Simulation summary

beta-silicon nitride, Pt_Si center, charge -3, spin 1/2, about C1 symmetry, nucleus: Pt with 4 N at 2.00 to 2.28 Å and 1 Si at 2.30 Å, part of the defect and with the most spin by DD-PBE0 on HSE06 geometries (remark: transition-metal guests' couplings missed their lab check; much of the isotropic part may be the PAW potential's error; the orbital term is left out, and may be large) → isotropic ¹⁹⁵Pt hyperfine coupling a 2108 MHz
c-silicon, B_Si-Pt_Si pair, charge 0, spin 1/2, about C3v symmetry, nucleus: Pt with 1 B at 2.16 Å and 3 Si at 2.38 Å, part of the defect, 2.16 Å from the atom with the most spin by DD-PBE0 on HSE06 geometries (remark: transition-metal guests' couplings missed their lab check) → isotropic ¹⁹⁵Pt hyperfine coupling a 1245 MHz, axial ¹⁹⁵Pt hyperfine coupling b (A∥ = a + 2b) 228 MHz